Computed values

X2-yttrium orthosilicate, biaxially strained by +1.5% in the (010) plane, cell otherwise fixed by PET-MAD-S 1.6 (machine-learned potential) => energy relative to the unstrained cell 5.031 meV/atom, mean in-plane stress, positive in tension 3.848 GPa
Ir6NiRu [Cmmm], -1.2% biaxial strain parallel to (001) by r²SCAN => energy relative to the unstrained cell 9.645 meV/atom, mean in-plane stress, positive in tension -9.179 GPa
CoFe2Mn [P4/mmm], uniaxial strain ∥ [001]: -0.75% by MEAM (force field) => energy relative to the unstrained cell 0.239 meV/atom, uniaxial stress, positive in tension -0.880 GPa
zincblende beryllium selenide, -1% biaxial strain parallel to (111) by GFN1-xTB (tight binding) => energy relative to the unstrained cell 2.447 meV/atom, mean in-plane stress, positive in tension -2.369 GPa
C4HfSi4Sn [Cm], -1.5% biaxial strain parallel to (001) by r²SCAN => energy relative to the unstrained cell 6.183 meV/atom, mean in-plane stress, positive in tension -4.759 GPa
Ag (silver) [Fm-3m], +0.75% biaxial strain parallel to (110) by SevenNet-0 (machine-learned potential) => energy relative to the unstrained cell 0.553 meV/atom, mean in-plane stress, positive in tension 0.656 GPa
Fe4Mn [C2/m], biaxially strained by +3.6% in the (001) plane, cell otherwise fixed by MACE-MPA-0 (machine-learned potential) => energy relative to the unstrained cell 30.77 meV/atom, mean in-plane stress, positive in tension 11.40 GPa
Mg2CdS2Te [Cmc21], +3% biaxial strain in the (001) plane by GGA-PBEsol => energy relative to the unstrained cell 10.76 meV/atom, mean in-plane stress, positive in tension 2.175 GPa
Cu3Ti2 [P4/nmm], +3.6% biaxial strain parallel to (001) by EAM (force field) => energy relative to the unstrained cell 7.872 meV/atom, mean in-plane stress, positive in tension 2.531 GPa
Sc2MnNi3 [Cmmm], -0.8% uniaxial strain along [001] by MACE-MPA-0 (machine-learned potential) => energy relative to the unstrained cell 0.246 meV/atom, uniaxial stress, positive in tension -0.676 GPa
Mg4LaAl3 [P4/mmm], -1% biaxial strain in the (100) plane by PET-MAD-S 1.6 (machine-learned potential) => energy relative to the unstrained cell 1.209 meV/atom, mean in-plane stress, positive in tension -0.859 GPa
Lu4CuIn3 [P4/mmm], +2.4% biaxial strain in the (001) plane by PET-MAD-S 1.6 (machine-learned potential) => energy relative to the unstrained cell 7.391 meV/atom, mean in-plane stress, positive in tension 1.980 GPa
ordered In0.5Ga0.25Al0.25N [Imm2], +1% biaxial strain parallel to (001) by SevenNet-l3i5 (machine-learned potential) => energy relative to the unstrained cell 1.343 meV/atom, mean in-plane stress, positive in tension 1.558 GPa
A15 IrTi3, uniaxial strain ∥ [001]: -1% by MACE-MPA-0 (machine-learned potential) => energy relative to the unstrained cell 0.437 meV/atom, uniaxial stress, positive in tension -0.923 GPa
InGa5AsSb5 [P3m1], -1.2% uniaxial strain along [0001] by AM05 => energy relative to the unstrained cell 1.100 meV/atom, uniaxial stress, positive in tension -0.946 GPa
Au2Co3Mn2NNi [Fmm2], -0.75% biaxial strain parallel to (001) by MACE-MPA-0 (machine-learned potential) => energy relative to the unstrained cell 0.993 meV/atom, mean in-plane stress, positive in tension -1.725 GPa
α-Ga2O3 [R-3c], +2.25% shear strain between [0001] and [11-20] by GFN1-xTB (tight binding) => energy relative to the unstrained cell 0.124 meV/atom, shear stress 0.175 GPa
Ni4Ta3 [I4/mmm], uniaxial strain ∥ [100]: -2% by EAM (force field) => energy relative to the unstrained cell -1.208 meV/atom, uniaxial stress, positive in tension 1.459 GPa
BiGaNi2O6 [R3], -3.6% biaxial strain parallel to (11-20) by MACE-MPA-0 (machine-learned potential) => energy relative to the unstrained cell 27.61 meV/atom, mean in-plane stress, positive in tension -11.34 GPa
Ba2CuO3 [Immm], -2.4% biaxial strain in the (001) plane by PET-OMAD-S (machine-learned potential) => energy relative to the unstrained cell 9.881 meV/atom, mean in-plane stress, positive in tension -4.141 GPa
In3S6Sc [R-3], +0.5% biaxial strain parallel to (10-10) by GGA-PBEsol => energy relative to the unstrained cell 0.348 meV/atom, mean in-plane stress, positive in tension 0.570 GPa
NbW7 [P4/mmm], uniaxial [110] strain of +3.6%, laterally clamped by SevenNet-0 (machine-learned potential) => energy relative to the unstrained cell 22.26 meV/atom, uniaxial stress, positive in tension 11.69 GPa
zinc metagermanate ilmenite, shear strain of +0.75% between the [0001] and [1-100] directions by SevenNet-0+D3(BJ) (machine-learned potential) => energy relative to the unstrained cell 0.035 meV/atom, shear stress 0.146 GPa
orthorhombic MnCoSi [Pnma], +2% uniaxial strain along [010] by MACE-MPA-0 (machine-learned potential) => energy relative to the unstrained cell 1.732 meV/atom, uniaxial stress, positive in tension 2.368 GPa
ordered Sn0.25Ge0.75O2 [C2/m], uniaxial strain ∥ [100]: -2% by PET-OMAD-S+D3(BJ) (machine-learned potential) => energy relative to the unstrained cell 2.305 meV/atom, uniaxial stress, positive in tension -3.618 GPa
MgPb3Se2Te2 [R3m], -3% biaxial strain in the (10-10) plane by GFN1-xTB (tight binding) => energy relative to the unstrained cell 13.11 meV/atom, mean in-plane stress, positive in tension -2.603 GPa
WTeO6 [P6/mmm], +2.4% biaxial strain in the (11-20) plane, other dimensions held by r²SCAN => energy relative to the unstrained cell 23.62 meV/atom, mean in-plane stress, positive in tension 10.59 GPa
NbSi4Ti2V [Pmmm], -3% biaxial strain parallel to (010) by PET-OMat-S (machine-learned potential) => energy relative to the unstrained cell 27.33 meV/atom, mean in-plane stress, positive in tension -10.79 GPa
ClHoS [Pmmn], uniaxial [001] strain of +1.5%, laterally clamped by SevenNet-0+D3(BJ) (machine-learned potential) => energy relative to the unstrained cell 0.453 meV/atom, uniaxial stress, positive in tension 0.353 GPa
NaLaTi2O6 (sodium lanthanum titanate) [P4/mmm], uniaxial strain ∥ [110]: -0.8% by MACE-MPA-0 (machine-learned potential) => energy relative to the unstrained cell 0.599 meV/atom, uniaxial stress, positive in tension -2.007 GPa
AlBiO3 [C2/m], -2% biaxial strain parallel to (001) by PET-OMat-S+D3(BJ) (machine-learned potential) => energy relative to the unstrained cell 4.249 meV/atom, mean in-plane stress, positive in tension -2.762 GPa
Ag2CeK2S4 [C2/m], uniaxial strain ∥ [001]: -1.5% by PET-OMat-S+D3(BJ) (machine-learned potential) => energy relative to the unstrained cell 0.845 meV/atom, uniaxial stress, positive in tension -0.771 GPa